formula  symmetry  theory  result
BrRh2Sr2  P63/mmc  r2SCAN+rVV10  mean Bader charge (Sr) 1.40 e; mean Bader charge (Rh) -0.96 e; mean Bader charge (Br) -0.89 e
AgPd8  I4/mmm  DFT (r2SCAN)  mean Bader charge (Pd) -0.02 e; mean Bader charge (Ag) 0.15 e
Au2Cu2Ni  C2/m  DFT (r2SCAN)  mean Bader charge (Ni) 0.23 e; mean Bader charge (Cu) 0.28 e; mean Bader charge (Au) -0.39 e
ordered SrCuSb0.5P0.5  P-6m2  DFT (r2SCAN)  mean Bader charge (Sr) 1.42 e; mean Bader charge (Cu) -0.18 e; mean Bader charge (Sb) -1.07 e; mean Bader charge (P) -1.41 e
C3H10Cl2N2O4  P-1  r2SCAN+rVV10  mean Bader charge (C) 0.27 e; mean Bader charge (H) 0.18 e; mean Bader charge (O) -1.06 e; mean Bader charge (N) -0.73 e; mean Bader charge (Cl) 1.54 e
C3Hf2Ta  Pnma  DFT (r2SCAN)  mean Bader charge (Hf) 2.05 e; mean Bader charge (Ta) 2.03 e; mean Bader charge (C) -2.05 e
MnPd9Ta2  P4/mmm  DFT (r2SCAN)  mean Bader charge (Ta) 1.61 e; mean Bader charge (Mn) 0.92 e; mean Bader charge (Pd) -0.46 e
Nb2RhIr9  P4/mmm  DFT (r2SCAN)  mean Bader charge (Nb) 1.66 e; mean Bader charge (Rh) 0.15 e; mean Bader charge (Ir) -0.39 e
Tl5Cd2Cl12  C2/m  r2SCAN+rVV10  mean Bader charge (Tl) 0.94 e; mean Bader charge (Cd) 1.22 e; mean Bader charge (Cl) -0.60 e
Ag6LaMg6  Immm  DFT (r2SCAN)  mean Bader charge (La) 1.24 e; mean Bader charge (Mg) 1.25 e; mean Bader charge (Ag) -1.44 e
Nb4C3P  P63/mmc  DFT (r2SCAN)  mean Bader charge (Nb) 1.69 e; mean Bader charge (C) -1.84 e; mean Bader charge (P) -1.25 e
Mn3Rh12Ru  P4/mmm  DFT (r2SCAN)  mean Bader charge (Mn) 0.91 e; mean Bader charge (Ru) 0.25 e; mean Bader charge (Rh) -0.25 e
BTiW  Cmcm  DFT (r2SCAN)  mean Bader charge (Ti) 1.45 e; mean Bader charge (W) -0.33 e; mean Bader charge (B) -1.12 e
NaAg2Cl4  Imma  r2SCAN+rVV10  mean Bader charge (Na) 0.87 e; mean Bader charge (Ag) 0.74 e; mean Bader charge (Cl) -0.59 e
Ca2RhGa  R3m  r2SCAN+rVV10  mean Bader charge (Ca) 1.08 e; mean Bader charge (Rh) -1.82 e; mean Bader charge (Ga) -0.33 e
Rh2SbAs  P21/m  DFT (r2SCAN)  mean Bader charge (Rh) -0.28 e; mean Bader charge (Sb) 0.49 e; mean Bader charge (As) 0.07 e
LaSc2Y  Cmmm  DFT (r2SCAN)  mean Bader charge (La) 0.01 e; mean Bader charge (Y) 0.65 e; mean Bader charge (Sc) -0.33 e
As2PtRb2S6  P-3  r2SCAN+rVV10  mean Bader charge (Rb) 0.82 e; mean Bader charge (Pt) 0.58 e; mean Bader charge (As) 0.82 e; mean Bader charge (S) -0.64 e
Ga2Mg8Sn  C2/m  DFT (r2SCAN)  mean Bader charge (Mg) 1.32 e; mean Bader charge (Ga) -3.67 e; mean Bader charge (Sn) -3.26 e
C17H12Cl4N2O4  P-1  r2SCAN+rVV10  mean Bader charge (C) 0.28 e; mean Bader charge (H) 0.24 e; mean Bader charge (O) -1.25 e; mean Bader charge (N) -0.86 e; mean Bader charge (Cl) -0.24 e
CsF7K2Mg2  I4/mmm  DFT (r2SCAN)  mean Bader charge (Cs) 0.90 e; mean Bader charge (K) 0.89 e; mean Bader charge (Mg) 1.80 e; mean Bader charge (F) -0.90 e
AgSn3Y  Pbcm  DFT (r2SCAN)  mean Bader charge (Y) 1.54 e; mean Bader charge (Ag) -0.39 e; mean Bader charge (Sn) -0.38 e
orthorhombic HoNiO3  -  r2SCAN+U  mean Bader charge (Ho) 2.21 e; mean Bader charge (Ni) 1.43 e; mean Bader charge (O) -1.21 e
CsTlSbF5  Cmcm  DFT (r2SCAN)  mean Bader charge (Cs) 0.92 e; mean Bader charge (Tl) 0.90 e; mean Bader charge (Sb) 2.17 e; mean Bader charge (F) -0.80 e
Br4Re  C2/m  r2SCAN+rVV10  mean Bader charge (Re) 1.31 e; mean Bader charge (Br) -0.33 e
In14K3Mg20  Pm-3m  DFT (r2SCAN)  mean Bader charge (K) 0.73 e; mean Bader charge (Mg) 1.35 e; mean Bader charge (In) -2.09 e
CuI6Ru  C2/m  r2SCAN+U+rVV10  mean Bader charge (Cu) 0.48 e; mean Bader charge (Ru) 0.57 e; mean Bader charge (I) -0.18 e
RhTa3S6  P6322  DFT (r2SCAN)  mean Bader charge (Rh) 0.50 e; mean Bader charge (Ta) 1.69 e; mean Bader charge (S) -0.93 e
AuPtZn6  C2/m  DFT (r2SCAN)  mean Bader charge (Pt) -0.97 e; mean Bader charge (Au) -0.72 e; mean Bader charge (Zn) 0.28 e
Cr2Pd9Pt  P4/mmm  DFT (r2SCAN)  mean Bader charge (Cr) 1.04 e; mean Bader charge (Pd) -0.20 e; mean Bader charge (Pt) -0.25 e
Ba3Co2Sn7  Cmmm  DFT (r2SCAN)  mean Bader charge (Ba) 1.17 e; mean Bader charge (Co) -0.32 e; mean Bader charge (Sn) -0.41 e
GeSe6Ti  C2/m  r2SCAN+rVV10  mean Bader charge (Ti) 1.61 e; mean Bader charge (Ge) 0.62 e; mean Bader charge (Se) -0.37 e